Simulation summary

* orthorhombic Ga<sub>2</sub>InAsSb<sub>2</sub> in Imm2: r2SCAN meta-GGA longest In–neighbour distance in the first coordination sphere 2.790 angstrom